According to r2SCAN meta-GGA, the recoil ejection of F from the surface of TiN(100), initially bare, with N swapped for 3 F at 1.4 nm⁻² (kick along the outward normal to the F atom, which has 5 F-Ti bonds to the surface and lies 2.01 Å below the highest atom, 0.71 nm² cell at 0 K) (remark: not checked against measurements) has a frozen-atom removal energy (to take neutral F far away with every atom frozen) of 5.84 eV. At the DD-PBE0 on HSE06 geometries level, Pd at the Ga position (Pd$_{Ga}$) in β-gallium oxide in C2/m (charge -1, spin 1, on the Ga site with 6 O at a mean 2.00 Å, about Cs symmetry) shows a net spin on all the Ga atoms of 0.01 electrons, a net spin on all the O atoms of 0.54 electrons and a net spin on all the Pd atoms of 1.44 electrons. At the CCSD(T)//ωB97X-D3(BJ) level, the gas-phase dissociative ionization e⁻ + CuCp(OH) → Cu(OH)⁺ + Cp + 2 e⁻ (remark: not checked against measurements) shows a thermochemical threshold energy at 0 K of 11.64 eV. At the r2SCAN meta-GGA level, monoclinic P21/c Hf$_{0.5}$Zr$_{0.5}$O$_{2}$ co-doped with Mg (6.25%) and Nb (12.5%) on the cation sublattice (stress-free, one quasi-random Hf13Zr13Nb4Mg2O64 cell) (remark: not checked against measurements) shows an energy relative to the polar Pca21 phase of -67.4 meV per formula unit. At the HSE06-D3(BJ)//r2SCAN+rVV10 level, the reaction Y(OCH3)* + F* + Si(CH3)3(OCH3)(g) → Y(OCH3)2* + SiF(CH3)3(g) at a top Y atom (originally bonded to 3 O and 3 F) on F-terminated bixbyite Y$_{2}$O$_{3}$(111) (3.1 F nm⁻²) (1.94 nm² cell) (remark: not checked against measurements) shows a reaction energy of the ligand's uptake of -0.03 eV. According to r2SCAN meta-GGA, Bi interstitial in a-Ru$_{37}$Ta$_{37}$N$_{26}$ (relaxed from the largest voids, mean over sites) (remark: a learned potential made the glass) has a Bader charge of Bi (at the easiest hop's saddle) of -0.34 e, a Bader volume of Bi (at the easiest hop's saddle) of 24.4 Å³, a magnetic moment of Bi (at the easiest hop's saddle) of 0 μB and a distance from Bi to its nearest atom (at the easiest hop's saddle) of 2.61 Å. According to DD-PBE0 on r2SCAN+rVV10 geometries, a (111) superlattice of perovskite BaTiO3 and BaSnO3 (1 and 1 cation planes in turn, stress-free, space group Fm-3m) (remark: not checked against measurements) has a computed band gap of 4.73 eV. According to one-shot HSE06 on r2SCAN+rVV10 orbitals and geometries, a free-standing Hf$_{0.5}$Zr$_{0.5}$O$_{2}$ slab (parent phase: tetragonal P42/nmc, orientation: (001), cation layers: 6) (indexed on a 3.6 × 3.6 × 5.2 Å cell, Hf and Zr in alternate planes, with 1 × (O added as a peroxide) on each face per 26 Å² cell) (remark: not checked against measurements; the bare film is only metastable; it may have no barrier to the lower form; only metastable) has an energy change from the bare film (per O added as a peroxide, taking up O2, negative if favorable) of 0.246 eV and a change in ionisation energy from the bare film (from the bulk band edge, mean of both faces) of -0.01 eV. According to harmonic transition-state theory on r2SCAN+rVV10//rev-vdW-DF2, the reaction HCOOH* → CHOH* + O* on Ir(111) precovered with 3.9 CO per nm² (1.03 nm² cell) (remark: the same calculation in rev-vdW-DF2 missed its lab check on clean surfaces' barriers) has a log10 of the forward rate constant in s⁻¹ (200 °C) of 0.6, a log10 of the forward rate constant in s⁻¹ (300 °C) of 2.7, a log10 of the forward rate constant in s⁻¹ (400 °C) of 4.1, a log10 of the backward rate constant in s⁻¹ (300 °C, per site at unit coverages) of 4.9 and a log10 of the reaction probability per collision from the gas (300 °C, if the layer doesn't block it) of -6.4. At the RPBE level, a Si dangling bond (backed by three Si, a centre of the Pb family) near the interface of Si(001)/SiO$_{2}$ system (0.9 Å into the Si from interface 1, total charge 0, reaction: Si-Cl + H2O → Si-OH + HCl) (remark: one path at one site in one model; the products have a lower arrangement; not checked against measurements) shows an energy of the final state relative to the neutral passivated site alone and H2O in the gas of 2.06 eV. According to G0W0@ωB97X-D3(BJ)//ωB97X-D3(BJ), gaseous BCl2(hfac) (name: dichloro(hexafluoroacetylacetonato)borane) has a binding energy of occupied level 13 (counted from the highest, with levels of like energy grouped) of 16.9 eV, a binding energy of occupied level 14 (counted from the highest, with levels of like energy grouped) of 17.7 eV, a binding energy of occupied level 15 (counted from the highest, with levels of like energy grouped) of 17.8 eV, a binding energy of occupied level 16 (counted from the highest, with levels of like energy grouped) of 18.5 eV and a binding energy of occupied level 17 (counted from the highest, with levels of like energy grouped) of 19.3 eV. At the HSE06 hybrid DFT level, Si at the Al position paired with Mg at the Al position (Si$_{Al}$–Mg$_{Al}$) in theta-alumina (in its lowest form at each charge) (remark: the pair may not be bound; a charge isn't stable at this strain; not checked against measurements) shows a change in formation energy at +2% biaxial strain in the (001) plane (charge -2, Fermi level at the valence band top) of -223 meV. According to PBEsol ΔSCF on r2SCAN+rVV10 geometries, a surface Hf atom (bonded to 4 O, and to 2 O of the adsorbate; 0.9 Å below the adsorbate-free surface's top heavy atom) beside intact adsorbed RuO4 on clean (001)-oriented monoclinic HfO$_{2}$ surface (coverage 0.95 per nm²) (remark: its lab check passed, but had no case like this; the surface is metastable, as it has a lower form; its calibration, in a metal, may not carry over; a bond of the surface opens; less sure for a transition metal in a compound) has a core-level Hf 4f7/2 binding energy (from the vacuum level of the adsorbate-free surface, calibrated to one measured line) of 21.71 eV. According to PBEsol ΔSCF on r2SCAN+rVV10 geometries, an N atom (in C11H24N3Zr; bonded to 2 C and Zr; accepting an H bond from O; one of 2 alike) of reacted ZrCp(NMe2)3 (turned into C11H24N3Zr (with H from the slab, on O)) on α-cristobalite SiO$_{2}$ (101) with silanol number α$_{OH}$ = 4.9 nm⁻² (single silanols) (coverage 0.61 per nm²) (remark: not checked against measurements; other products may be lower) has a core-level N 1s binding-energy shift (relative to N bonded to 2 C and Zr in gaseous ZrCp(NMe2)3, a mean over 3 such atoms) of 0.24 eV. According to DD-r2SCAN, S at the P position paired with Cd at the In position (S$_{P}$–Cd$_{In}$) in zinc-blende indium phosphide in F$\bar{4}$3m (in its lowest form at each charge) has a relaxation volume (charge 0) of 0.5 Å³, a slope of the formation energy with tensile biaxial strain in the (001) plane (charge 0) of -2 meV/%, a slope of the formation energy with tensile strain under uniaxial stress along [110] (charge 0, minimum over orientations) of -2 meV/% and a slope of the formation energy with tensile strain under uniaxial stress along [110] (charge 0, maximum over orientations) of 0 meV/%. At the binary-encounter-Bethe (BEB) theory on G0W0 levels//ωB97X-D3(BJ) level, gaseous Fe(CO)(NO)2 (name: carbonyldinitrosyliron) (remark: not checked against measurements; spin-contaminated) shows an electron-impact ionization rate coefficient (Maxwellian electrons, kT = 2 eV) of 4.2e-16 m³/s, an electron-impact ionization rate coefficient (Maxwellian electrons, kT = 3 eV) of 2.7e-15 m³/s, an electron-impact ionization rate coefficient (Maxwellian electrons, kT = 5 eV) of 1.5e-14 m³/s and an electron-impact ionization rate coefficient (Maxwellian electrons, kT = 10 eV) of 7.9e-14 m³/s. At the HSE06 on r2SCAN+rVV10 geometries level, layered hexagonal AlN alloyed with Mg and Si (8.33% and 8.33% of the cation sublattice, respectively), flat layers imposed (clamped to the wurtzite phase's (0001) plane at +3% biaxial strain, one quasi-random Al40Mg4Si4N48 cell) (remark: not checked against measurements) shows an energy relative to the wurtzite film of 208.4 meV per formula unit. According to harmonic transition-state theory on r2SCAN+rVV10//rev-vdW-DF2, the dissociation of adsorbed NbBr$_{5}$ into adsorbed NbBr$_{4}$ and Br on the Nb-covered, Si-terminated NbSi$_{2}$(10$\bar{1}$2) surface (16.9 Nb nm⁻²) (1.53 nm² cell) (remark: the same calculation in rev-vdW-DF2 missed its lab check on clean surfaces' barriers; the surface itself rearranges; counts from the reactant's rearranged layer; the layer is metastable; only an estimate, as no saddle converged; may be too fast, as any rise to the separated fragments isn't counted) has a log10 of the reaction probability per collision from the gas (300 °C) of 0.0. According to LAK on r2SCAN geometries, an In atom (bonded to 6 O; 3.72 Å from the defect) at an O vacancy (charge +2; the missing O was bonded to 1 In and 3 Zn; nearest metals Zn at 2.2 Å, In at 2.3 Å, Zn at 2.3 Å, Zn at 2.9 Å and Zn at 3.7 Å) in In-Ga-Zn oxide (amorphous, 5:1:6 metal atomic ratio) (remark: such values missed their lab check, which had only other elements; a learned potential made the glass; includes a lasting rearrangement of the glass) has a quadrupole coupling C_Q of ¹¹⁵In of 193 MHz. At the RPBE//rev-vdW-DF2 level, the reaction Ni(CH2CHCH2)Cp(g) + 3 Al(CH3)3(g) → NiAl(s) + Al(CH3)2Cp(g) + Al(CH2CHCH2)(CH3)2(g) + 5 CH3(g) (remark: this method missed its lab check, putting depositions too far uphill) shows an electronic reaction energy of 6.48 eV, a reaction free energy with each gas at 1 bar (200 °C) of 4.22 eV, a reaction free energy with each gas at 1 bar (300 °C) of 3.82 eV and a reaction free energy with each gas at 1 bar (400 °C) of 3.43 eV. At the r2SCAN+rVV10 level, a bilayer of α-In2Se3-type Ga2Te3 (fourfold side down) in AbBcA CbBaC stacking (sites lettered from the bottom, anions in capitals) (remark: not checked against measurements; rough, as the gap is nearly or fully closed; a layer's own planes slip at some shifts, so it may keep its form only by symmetry) shows an energy relative to AbBcA BaAcB stacking of -1.47 meV per unit cell, an electrostatic potential step (vacuum above minus below) of -1236.5 mV and an electron transfer from the lower layer to the upper of -12.30 ×10¹² cm⁻². According to B2GP-PLYP-D3(BJ)//ωB97X-D3(BJ), the gas-phase dissociative ionization e⁻ + La(OH)(OEt)2 → La(OH)(OEt)⁺ + OEt + 2 e⁻ (remark: not checked against measurements; a structure keeps a stray imaginary mode) has a thermochemical threshold energy at 0 K of 9.48 eV. At the r2SCAN molecular dynamics level, one impact of a neutral 15 eV Ar atom on clean GaN(10$\bar{1}$0) (incident along the normal, aimed at a point 0.1 Å from the middle of the widest gap between the top atoms, on a line that passes 1.64 Å from N at the top and 1.73 Å from Ga 0.3 Å below the top, slab at 0 K) (remark: one trajectory, not a mean) shows a greatest depth of the Ar (below the host's highest atom, negative above it) of -0.11 Å, a closest approach of the projectile to any Ga atom of 1.80 Å, a closest approach of the projectile to any N atom of 2.05 Å, a greatest recoil energy of any of the slab's Ga atoms of 1.87 eV and a greatest recoil energy of any of the slab's N atoms of 0.75 eV. At the LAK on r2SCAN geometries level, a Ga atom (neighbours O at 1.90, 1.91, 1.94 and 2.12 Å; H at 1.58 Å; nearest metal Zn at 2.90 Å; 1.58 Å from the defect) at an O vacancy with one H 3.5 Å away (charge -1; as H on metal; the missing O was bonded to 1 In and 2 Ga; the metals nearest to the vacant site are In at 1.5 Å, Ga at 1.7 Å, In at 2.6 Å, Ga at 2.9 Å and Ga at 3.2 Å) in In-Ga-Zn oxide (amorphous, 1:2:1 metal atomic ratio) (remark: such values missed their lab check; a learned potential made the glass; metals trap two of the electrons, and in HSE06 such forms are almost never as stable as charge +1) shows a quadrupole coupling C_Q of ⁷¹Ga of -17.3 MHz and a field-gradient asymmetry η of 0.39.